Cd2Zn2S3Se in R3m, #160 was studied in mBEEF, where its hole mass (harmonic mean over directions) equals 0.411 m_e.

Ti4SbN2S in P-6m2 was studied in PET-MAD-S 1.6 (machine-learned potential), where its bulk modulus equals 148 GPa.

a (001)-oriented KLiCu2Br4 surface in I222, #23 (4.2 Å thick layer) was studied in r²SCAN, where its electron affinity equals 2.41 eV.

Within WC, a substitutional Pd impurity at the Si site in zircon (ZrSiO4) (substitution level 1/6) (remark: doubtful: it includes the strain energy of another functional's geometry) is found to have a substitution energy of 10.33 eV.